DFT results

Task: estimate the r2SCAN result for Pd2ThO4 (I41/a, no. 88).
Answer: theoretical least direct gap 0.81 eV

Task: estimate the r2SCAN result for Ca2YO3 (Immm, no. 71).
Answer: shear modulus 88 GPa and Young's modulus 217 GPa

Q: What does Boltzmann equation in r2SCAN, with Th's mass set to 152.7 give for ThNiSn (F-43m, no. 216) (temperature: 300, mass of: Th, mass: 152.7)?
A: The mean lattice thermal conductivity at 300 K by the Boltzmann equation in r2SCAN, with one element's mass changed is 7.80 W/(m K), the lattice thermal conductivity in its best direction at 300 K by the Boltzmann equation in r2SCAN, with one element's mass changed is 7.80 W/(m K), the lattice thermal conductivity in its worst direction at 300 K by the Boltzmann equation in r2SCAN, with one element's mass changed is 7.80 W/(m K), the ratio of the best direction's lattice thermal conductivity to the worst's at 300 K by the Boltzmann equation in r2SCAN, with one element's mass changed is 1.00, the mean lattice thermal conductivity with one isotope of each element at 300 K by the Boltzmann equation in r2SCAN, with one element's mass changed is 8.01 W/(m K) and the mean width of the phonons, as a share of their frequency, at 300 K by the Boltzmann equation in r2SCAN, with one element's mass changed is 0.97 %.

Q: What does PBEsol give for the (111) CrB-type vanadium monoboride surface (Cmcm, no. 63)?
A: The work function is 4.7 eV.

Q: What does r2SCAN give for Cs3OsO4 (I4/mmm, no. 139)?
A: The formation energy is -1.5 eV/atom.

Task: estimate the r2SCAN+rVV10 result for ternary skutterudite Ge3Ir2S3.
Answer: theoretical least direct gap 1.39 eV

Q: What does r2SCAN give for Y3NiSn3 (C2/m, no. 12)?
A: The volume is 24 Å³/atom.

As measured, CuGaTe2 (I-42d) has an electronic permittivity of 8 (chalcopyrite, from refractive index squared).
Task: estimate the r2SCAN result for chalcopyrite copper gallium ditelluride.
Answer: electronic permittivity by r2SCAN 11.46

Task: estimate the r2SCAN+U result for Gd2Mo2O7 (I41/a, no. 88).
Answer: density 7.35 g/cm³ and energy above competing phases -30 meV/atom

Task: estimate the r2SCAN+U+rVV10 result for ZnMnCl4 (P21/c, no. 14).
Answer: shear modulus 12 GPa and Young's modulus 31 GPa

Task: estimate the r2SCAN+U result for ZrWO4 (P2/c, no. 13).
Answer: bulk modulus 218 GPa

Q: What does HSE06 give for Tl2MgCl4 (I4/mmm, no. 139)?
A: The theoretical least direct gap is 4.98 eV and the theoretical band gap with spin-orbit coupling is 4.54 eV.

Task: estimate the Boltzmann equation in r2SCAN result for Mg2SnGeN4 (Pmn21, no. 31).
Answer: share of the lattice thermal conductivity that is tunnelling between modes at 300 K by the Boltzmann equation in r2SCAN 0.33 %, ratio of the best direction's lattice thermal conductivity to the worst's at 300 K by the Boltzmann equation in r2SCAN 1.40, lattice thermal conductivity in r2SCAN at 300 K in the worst direction 42.1 W/(m K), mean width of the phonons, as a share of their frequency, at 300 K by the Boltzmann equation in r2SCAN 0.39 % and mean lattice thermal conductivity at 300 K by the Boltzmann equation in r2SCAN 52.04 W/(m K)

Q: What does r2SCAN give for the (010) surface of Na6HgBi5 (Cmmm)?
A: The work function is 3.3 eV.

Task: estimate the r2SCAN result for MnRhGe (Ima2, no. 46).
Answer: largest atomic moment 3.93 μB, size of the spin polarisation at Fermi level 36 % and lead of parallel spins over the best other order 51 meV per magnetic atom

As measured, K2SnSe3 (P-1) has a density of 3.53 g/cm³ (triclinic, single crystal, calculated from X-ray cell).
Task: estimate the r2SCAN+rVV10 result for K2SnSe3 (P-1, no. 2).
Answer: density 3.68 g/cm³, energy above competing phases 7 meV/atom and cohesive energy 3.27 eV/atom

Task: estimate the Boltzmann equation in r2SCAN, with Tl's mass set to 132.9 result for Tl2Zr(BO3)2 (R-3m, no. 166) (temperature: 300, mass of: Tl, mass: 132.9).
Answer: mean width of the phonons, as a share of their frequency, at 300 K by the Boltzmann equation in r2SCAN, with one element's mass changed 15.3 %

Q: What does r2SCAN give for ScAu3 (Pmmn)?
A: The root-mean-square Fermi velocity is 6.53 10⁵ m/s, the plasma frequency along a is 5.22 eV, the plasma frequency along b is 5.12 eV and the plasma frequency along c is 3.96 eV.

Task: estimate the Boltzmann equation in r2SCAN+U, with Ra's mass set to 137.3 result for Ra2CrNbO6 (P63/mmc, no. 194) (temperature: 300, mass of: Ra, mass: 137.3) (remark: without scattering by spins).
Answer: mean lattice thermal conductivity at 300 K by the Boltzmann equation in r2SCAN+U, with one element's mass changed 4.66 W/(m K), lattice thermal conductivity in its best direction at 300 K by the Boltzmann equation in r2SCAN+U, with one element's mass changed 4.82 W/(m K), lattice thermal conductivity in its worst direction at 300 K by the Boltzmann equation in r2SCAN+U, with one element's mass changed 4.58 W/(m K), ratio of the best direction's lattice thermal conductivity to the worst's at 300 K by the Boltzmann equation in r2SCAN+U, with one element's mass changed 1.05, mean lattice thermal conductivity with one isotope of each element at 300 K by the Boltzmann equation in r2SCAN+U, with one element's mass changed 4.68 W/(m K) and lattice thermal conductivity along a at 300 K by the Boltzmann equation in r2SCAN+U, with one element's mass changed 4.58 W/(m K)

Task: estimate the r2SCAN+rVV10 result for Ca3ZnO4 (P4/mmm, no. 123).
Answer: density 4.08 g/cm³, energy above competing phases 79 meV/atom and cohesive energy 5.26 eV/atom

Task: estimate the Boltzmann equation in r2SCAN+rVV10 result for CdSbP (C2, no. 5).
Answer: share of the lattice thermal conductivity that is tunnelling between modes at 300 K by the Boltzmann equation in r2SCAN 2.21 %, ratio of the best direction's lattice thermal conductivity to the worst's at 300 K by the Boltzmann equation in r2SCAN 1.51, lattice thermal conductivity in its worst direction at 300 K by the Boltzmann equation in r2SCAN 2.18 W/(m K), mean width of the phonons, as a share of their frequency, at 300 K by the Boltzmann equation in r2SCAN 2.10 %, mean lattice thermal conductivity at 300 K by the Boltzmann equation in r2SCAN 2.57 W/(m K) and mean lattice thermal conductivity in r2SCAN with dispersion forces at 300 K in grains of 50 nm 1.3 W/(m K)

Task: estimate the Boltzmann equation in r2SCAN+rVV10 result for CdGa4Sb4S (R3m, no. 160).
Answer: share of the lattice thermal conductivity that is tunnelling between modes at 300 K by the Boltzmann equation in r2SCAN 0.67 %, ratio of the best direction's lattice thermal conductivity to the worst's at 300 K by the Boltzmann equation in r2SCAN 1.51, lattice thermal conductivity in r2SCAN with dispersion forces at 300 K in the worst direction 9.49 W/(m K), mean width of the phonons, as a share of their frequency, at 300 K by the Boltzmann equation in r2SCAN 0.80 % and mean lattice thermal conductivity at 300 K by the Boltzmann equation in r2SCAN 12.70 W/(m K)

Task: estimate the r2SCAN result for LaAgOSe (P4/nmm).
Answer: volume 20 Å³/atom

Q: What does DFT (r2SCAN) give for inverse spinel NiFe2O4 (Imma) (start: r²SCAN)?
A: The band gap of the r2SCAN run from which G0W0 starts is 0.73 eV.

Task: estimate the r2SCAN+U result for Ca3Mg2Fe(CO3)6 (P-1, no. 2).
Answer: largest atomic moment 3.48 μB, magnetisation 0.00 T and lead of parallel spins over the best other order -1 meV per magnetic atom

Q: What does PBE0 give for DyNbO4 (dysprosium orthoniobate) (I41/a, no. 88)?
A: The density is 7.19 g/cm³ and the energy above competing phases is -101 meV/atom.

Task: estimate the r2SCAN result for Sc5HfN4 (C2/m, no. 12).
Answer: density 5.46 g/cm³, energy above competing phases 55 meV/atom, cohesive energy 6.27 eV/atom and states at Fermi level 0.33 per eV per atom

Task: estimate the HSEsol result for Rb2Te5 (C2/m, no. 12).
Answer: theoretical least direct gap 1.10 eV, theoretical band gap with spin-orbit coupling 0.76 eV, density 5.02 g/cm³ and energy above competing phases -12 meV/atom

Task: estimate the r2SCAN result for CaAl2Si2 (P-3m1, no. 164).
Answer: density 2.38 g/cm³, energy above competing phases -70 meV/atom, cohesive energy 4.08 eV/atom and states at Fermi level 0.09 per eV per atom

Task: estimate the Boltzmann equation in r2SCAN result for Cu2CdSnTeSe3 (Cm, no. 8).
Answer: share of the lattice thermal conductivity that is tunnelling between modes at 300 K by the Boltzmann equation in r2SCAN 2.46 % and mean width of the phonons, as a share of their frequency, at 300 K by the Boltzmann equation in r2SCAN 3.80 %

Q: What does Boltzmann equation in PET-MAD, on a structure that the potential relaxed and DFT didn't give for Y2GaSe (Cmcm, no. 63) (temperature: 300, grain: 20) (remark: without scattering by electrons; metallic, and in good metals electrons carry most of the heat; the lattice part leaves out scattering by electrons, so may be too high)?
A: The lattice thermal conductivity along b at 300 K by the Boltzmann equation in a learned potential is 4.21 W/(m K), the lattice thermal conductivity along c at 300 K by the Boltzmann equation in a learned potential is 10.96 W/(m K) and the mean lattice thermal conductivity in grains of 20 nm at 300 K by the Boltzmann equation in a learned potential is 3.88 W/(m K).

Q: What does phonons alone in r2SCAN, at 300 K give for MgZr3Zn4 (I4/mmm, no. 139)?
A: The mean free path of electrons at 300 K in r2SCAN, with any correction for spin-orbit coupling is 7.6 nm and the phonon-limited resistivity at 300 K in r2SCAN, with any correction for spin-orbit coupling is 35.86 μΩ cm.